We ran r2SCAN+rVV10 on the BaMg2As2 (0001)/trigonal La2O3 (0001) interface and found that its work per unit area to separate the interface into two free surfaces is 1.06 J m⁻², its closest atomic contact across the interface is 2.01 Å and its interfacial dipole is 0.648 eV.
When the Ni (100)/rhombohedral Al2O3 (01-12) interface, lattice match 2 is calculated with r2SCAN+rVV10 (remark: this method failed a lab check: work of separation), the work per unit area to separate the interface into two free surfaces is 1.87 J m⁻².
When the Ir2P (100)/tetragonal ZrO2 (001) interface is calculated with r2SCAN+rVV10 (remark: this method failed a lab check: work of separation), the work per unit area to separate the interface into two free surfaces is 1.68 J m⁻².
When Fm-3m LiCl(100) on F-43m TbNiSb(110) is calculated with r2SCAN+rVV10, the work per unit area to separate the interface into two free surfaces is 0.529 J m⁻², the closest atomic contact across the interface is 2.80 Å and the interfacial dipole is -0.805 eV.
We ran r2SCAN+rVV10 on P42/mnm V8N(110) on P63/mmc K3Sb(10-11) (remark: this method failed a lab check: work of separation) and found that its work per unit area to separate the interface into two free surfaces is 1.23 J m⁻².
We ran r2SCAN+rVV10 on the NaCl (100)/cubic GeTe (100) interface and found that its work per unit area to separate the interface into two free surfaces is 0.248 J m⁻², its closest atomic contact across the interface is 3.44 Å and its interfacial dipole is -0.204 eV.
We ran r2SCAN+rVV10 on the Ir (100)/Fe3Si (100) interface, lattice match 2 and found that its work per unit area to separate the interface into two free surfaces is 6.80 J m⁻², its closest atomic contact across the interface is 2.56 Å and its contact potential difference is 1.45 eV.
We ran r2SCAN+rVV10 on the Hf (10-10)/4H SiC (10-10) interface (remark: this method failed a lab check: work of separation) and found that its work per unit area to separate the interface into two free surfaces is 4.37 J m⁻².
We ran r2SCAN+rVV10 on the AlP (110)/ZnSe (110) interface and found that its work per unit area to separate the interface into two free surfaces is 1.67 J m⁻², its closest atomic contact across the interface is 2.33 Å and its interfacial dipole is 0.0976 eV.
We ran r2SCAN+rVV10 on the cubic ZnS (110)/Bi2O2Se (101) interface, lattice match 2 and found that its work per unit area to separate the interface into two free surfaces is 0.376 J m⁻², its closest atomic contact across the interface is 1.95 Å and its interfacial dipole is 1.49 eV.
We ran r2SCAN+rVV10 on the NaCl (100)/CeO2 (110) interface, lattice match 2 and found that its work per unit area to separate the interface into two free surfaces is 0.400 J m⁻², its closest atomic contact across the interface is 2.47 Å and its interfacial dipole is 0.431 eV.
We ran r2SCAN+rVV10 on P42/mnm MgF2(100) on I-42d CuPN2(101) and found that its work per unit area to separate the interface into two free surfaces is 0.770 J m⁻², its closest atomic contact across the interface is 1.93 Å and its interfacial dipole is 0.667 eV.
We ran r2SCAN+rVV10 on the RbTmO2 (10-14)/Ta3N5 (001) interface and found that its work per unit area to separate the interface into two free surfaces is 1.57 J m⁻², its closest atomic contact across the interface is 1.96 Å and its interfacial dipole is -2.62 eV.
We ran r2SCAN+rVV10 on the NaF (100)/MgSc2S4 (100) interface and found that its work per unit area to separate the interface into two free surfaces is 0.468 J m⁻², its closest atomic contact across the interface is 1.94 Å and its interfacial dipole is -2.13 eV.
When Cmcm HfGe2(010) on F-43m BN(110) is calculated with r2SCAN+rVV10 (remark: this method failed a lab check: work of separation), the work per unit area to separate the interface into two free surfaces is 2.09 J m⁻².
We ran r2SCAN+rVV10 on the HfC (100)/Ti2AlC (0001) interface and found that its work per unit area to separate the interface into two free surfaces is 3.27 J m⁻², its closest atomic contact across the interface is 2.28 Å and its contact potential difference is -0.686 eV.
When the FeCo (110)/BeTe (110) interface is calculated with r2SCAN+rVV10 (remark: this method failed a lab check: work of separation), the work per unit area to separate the interface into two free surfaces is 1.81 J m⁻².
When Cu (111) deposited on La-terminated X1 oxyorthosilicate-structured La2SiO5 (010) is calculated with r2SCAN+rVV10 (remark: this method failed a lab check: a work of adhesion's change between two substrates), the reversible work per unit area to separate the interface into two free surfaces is 0.860 J m⁻², the W_adh (upper limit 2 × metal surface energy) is 0.858 J m⁻² and the wetting angle is 122 deg.
When P63mc PbI2(0001) [4H polytype] on P3121 BeF2(10-11) is calculated with r2SCAN+rVV10, the work per unit area to separate the interface into two free surfaces is 0.194 J m⁻², the closest atomic contact across the interface is 2.59 Å and the interfacial dipole is -0.522 eV.
When the Ga (111)/NaScO2 (10-14) interface is calculated with r2SCAN+rVV10 (remark: this method failed a lab check: work of separation), the work per unit area to separate the interface into two free surfaces is 0.786 J m⁻².
When the MgB2 (10-11)/hexagonal NbN (10-10) interface is calculated with r2SCAN+rVV10, the work per unit area to separate the interface into two free surfaces is 2.79 J m⁻², the closest atomic contact across the interface is 1.51 Å and the contact potential difference is -1.97 eV.
When the HoRh (110)/hexagonal Si3N4 (10-10) interface is calculated with r2SCAN+rVV10 (remark: this method failed a lab check: work of separation), the work per unit area to separate the interface into two free surfaces is 2.80 J m⁻².
When the CdF2 (110)/La2Zr2O7 (110) interface is calculated with r2SCAN+rVV10, the work per unit area to separate the interface into two free surfaces is 1.36 J m⁻², the closest atomic contact across the interface is 2.14 Å and the interfacial dipole is -0.187 eV.
We ran r2SCAN+rVV10 on the MgI2 (0001)/SrCaGe (001) interface and found that its work per unit area to separate the interface into two free surfaces is 0.239 J m⁻², its closest atomic contact across the interface is 3.31 Å and its interfacial dipole is 0.101 eV.
We ran r2SCAN+rVV10 on the V (110)/PbI2 (0001) [4H polytype] interface (remark: this method failed a lab check: work of separation) and found that its work per unit area to separate the interface into two free surfaces is 1.36 J m⁻².
We ran r2SCAN+rVV10 on the Li (100)/Ti9Se2 (010) interface and found that its work per unit area to separate the interface into two free surfaces is 1.43 J m⁻², its closest atomic contact across the interface is 2.54 Å and its contact potential difference is -0.954 eV.
When the Ir (100)/Ag (100) interface is calculated with r2SCAN+rVV10, the work per unit area to separate the interface into two free surfaces is 3.15 J m⁻², the closest atomic contact across the interface is 2.63 Å and the contact potential difference is 1.38 eV.
When the CdBr2 (0001) [4H polytype]/PtS2 (0001) interface, lattice match 2 is calculated with r2SCAN+rVV10, the work per unit area to separate the interface into two free surfaces is 0.214 J m⁻², the closest atomic contact across the interface is 3.45 Å and the interfacial dipole is -0.147 eV.
When the Pt (111)/Nb3Au (111) interface is calculated with r2SCAN+rVV10, the work per unit area to separate the interface into two free surfaces is 5.26 J m⁻², the closest atomic contact across the interface is 2.54 Å and the contact potential difference is 1.87 eV.
When the Ba2SnO4 (001)/CdTe (100) interface is calculated with r2SCAN+rVV10, the work per unit area to separate the interface into two free surfaces is 0.571 J m⁻², the closest atomic contact across the interface is 2.20 Å and the interfacial dipole is -2.17 eV.
When the Pt3Ge (101)/BeO2H2 (101) interface is calculated with r2SCAN+rVV10 (remark: this method failed a lab check: work of separation), the work per unit area to separate the interface into two free surfaces is 0.567 J m⁻².
When the SrCl2 (110)/KBiS2 (10-14) interface is calculated with r2SCAN+rVV10, the work per unit area to separate the interface into two free surfaces is 0.386 J m⁻², the closest atomic contact across the interface is 3.14 Å and the interfacial dipole is 0.272 eV.